Computed values

Task: estimate the PET-OMat-S (machine-learned potential) result for Nb$_{2}$MoIr$_{3}$Co$_{6}$ in Pmmm.
Answer: average volume per atom 13.1 Å³ per atom

Task: estimate the MACE-MPA-0 (machine-learned potential) result for Sc3C2Ge in P63/mmc (-2.25% biaxial strain in the (11-20) plane).
Answer: average volume per atom 15.0 Å³ per atom